DFT results

[r2SCAN] tetragonal AgAu5Zn in P4/mmm: ε2^inter(0.5 eV) = 103, ε2^inter(0.75 eV) = 47, ε2^inter(1 eV) = 32, ε2^inter(1.25 eV) = 15, ε2^inter(1.5 eV) = 8.2, ε2^inter(2 eV) = 3.5
[r2SCAN] monoclinic Fe3GaB in C2/m: second-order elastic constant C44 = 59.5 GPa, second-order elastic constant C55 = 66.9 GPa, second-order elastic constant C66 = 122 GPa, second-order elastic constant C15 = -18.8 GPa, second-order elastic constant C25 = 7.1 GPa, second-order elastic constant C35 = -3.1 GPa
[r2SCAN] tetragonal MgAg4Zn4 in I4/mmm (remark: metallic, and in good metals electrons carry most of the heat): Wiedemann–Franz electronic thermal conductivity at 300 K = 120 W/mK, K/μ = 3.84, compressional wave velocity = 3.90 km s⁻¹, speed of sound (transverse waves) = 1.71 km s⁻¹, Debye sound velocity vD = 1.93 km s⁻¹, Debye temperature (ΘD) = 229 K, minimum phonon thermal conductivity = 0.64 W/mK
[r2SCAN] Ag4PaF10 in I4/m: magnitude of the Ag spin magnetic moment with spin-orbit coupling = 0.16 μ_B, net spin moment μS from a spin-orbit calculation = 0.94 μB per formula unit
[r²SCAN shifted to the HSE06 gap + spin-orbit coupling] rhombohedral NaPb2GaBr6 in R3: long-wavelength index of refraction = 2.17, ε∞ = 4.72, RI at 589 nm = 2.35, zero-frequency electronic birefringence Δn(0) = 0.010, refractive-index anisotropy at 589 nm = 0.012, photon energy at which the direct absorption coefficient reaches 1 μm⁻¹ = 2.45 eV
[r²SCAN+rVV10] trigonal Nb3TeI4Cl3 in P3m1: electric field gradient Vzz at Nb = -8.20 ×10²¹ V/m², ηQ(Nb) = 0.09, modulus of the niobium nuclear quadrupole coupling e²Qq/h = 63.5 MHz, maximum niobium nuclear quadrupole resonance (NQR) frequency = 10.6 MHz, electric field gradient Vzz at Te = -5.83 ×10²¹ V/m², ηQ(Te) = 0.00
[HSE06] orthorhombic CsGaH4 in Pnma: theoretical direct band gap = 5.95 eV, bandgap calculated with spin–orbit coupling (SOC) = 5.95 eV
[r2SCAN] orthorhombic Zr2AgAl in Pmmm: occupation n_4d per Zr atom = 3.2, occupied Zr 4d band center relative to the Fermi level = -1.61 eV, occupation n_4d per Ag atom = 9.7, occupied Ag 4d band center relative to the Fermi level = -5.21 eV, occupation n_3p per Al atom = 2.4, occupied Al 3p band center relative to the Fermi level = -2.45 eV
[r2SCAN] orthorhombic SrCuZn2Al in Imm2: 400–700 nm absorption cross section per volume of a sphere in water in the small-particle limit = 25 μm²/μm³, 700–1350 nm absorption cross section per volume of a sphere in water in the small-particle limit = 3.9 μm²/μm³
[r2SCAN] orthorhombic YZr2 in Cmcm: second-order elastic constant C44 = 32.3 GPa, second-order elastic constant C55 = 34.5 GPa, second-order elastic constant C66 = 40.1 GPa
[r²SCAN + spin-orbit coupling] monoclinic Y3PO3 in C2/m: spin-splitting energy ΔE (VB) = 0.00 meV, valence-band spin-splitting constant = 0.00 eV Å, conduction band spin-splitting energy = 0.00 meV, k-linear conduction-band spin-splitting coefficient = 0.00 eV Å
[r2SCAN] tetragonal YScPd14 in P4/mmm: λ at the reflectance dip = 550 nm, reflectivity at the bottom of the spectral dip = 52 %